Calculated properties

Crystal  Space group  System  Method  Remark  Result
trigonal MgSb$_2$Sr$_2$  P$\bar{3}$m1, No. 164  -  PET-OMAD-S (machine-learned potential)  -  lowest optical phonon at the zone centre (negative if imaginary) 58.77 cm⁻¹
Na2GeMoN4  I-4  +1.6% uniaxial strain along [001], other dimensions held  DFT-PBEsol  -  lowest optical phonon at the zone centre (negative if imaginary) 125.1 cm⁻¹; mean electronic relative permittivity 5.636; long-wavelength refractive index (mean over directions) 2.374; birefringence (extraordinary less ordinary index) 0.041
trigonal AlAs$_4$Bi$_2$Ga$_5$  P3m1, No. 156  -  DFT-PBEsol  -  lowest optical phonon at the zone centre (negative if imaginary) 22.12 cm⁻¹; mean lattice thermal conductivity at 300 K 6.113 W/(m K); lattice thermal conductivity across the c axis at 300 K 8.018 W/(m K); mean lattice thermal conductivity at 300 K with a single isotope of each element 6.159 W/(m K)
ScInBiO2  I4mm  +2.4% biaxial strain in the (001) plane, other dimensions held  DFT-PBEsol  -  lowest optical phonon at the zone centre (negative if imaginary) -29.36 cm⁻¹
A15 Nb$_3$Sn  -  +2% [111] uniaxial strain  DFT (r2SCAN)  -  lowest optical phonon at the zone centre (negative if imaginary) 88.74 cm⁻¹
tetragonal Ga$_2$LaMg  P4/mmm, No. 123  -  optPBE-vdW  -  lowest optical phonon at the zone centre (negative if imaginary) 48.41 cm⁻¹
tetragonal AgAu$_2$Zn  P4/mmm, No. 123  at 3 GPa  BLYP  doubtful: the pseudopotential, basis or grid may have caused an error  lowest optical phonon at the zone centre (negative if imaginary) 57.37 cm⁻¹
Mn3PdC (manganese palladium carbide)  Pm-3m, No. 221  -  MACE-MPA-0 (machine-learned potential)  not the ground state  lowest optical phonon at the zone centre (negative if imaginary) 130.6 cm⁻¹
orthorhombic Ge$_2$NbSi$_4$Ti$_2$  C222, No. 21  -  MACE-MPA-0 (machine-learned potential)  -  lowest optical phonon at the zone centre (negative if imaginary) 145.2 cm⁻¹
Fe3SnAl2  P4/mmm  -  HSE03  doubtful  lowest optical phonon at the zone centre (negative if imaginary) 43.16 cm⁻¹
rhombohedral HfO$_6$PbSc$_2$  R3, No. 146  using the Sc$_2$PbTiO$_6$ cell parameters  SevenNet-0 (machine-learned potential)  -  lowest optical phonon at the zone centre (negative if imaginary) 83.91 cm⁻¹
trigonal LaO$_3$Y  P3m1, No. 156  -1.5% (0001) biaxial strain  DFT-PBEsol  -  lowest optical phonon at the zone centre (negative if imaginary) 119.3 cm⁻¹; mean lattice thermal conductivity at 300 K 5.230 W/(m K); lattice thermal conductivity across the c axis at 300 K 5.227 W/(m K); lattice thermal conductivity along the c axis at 300 K 5.236 W/(m K); mean lattice thermal conductivity at 300 K with a single isotope of each element 5.231 W/(m K)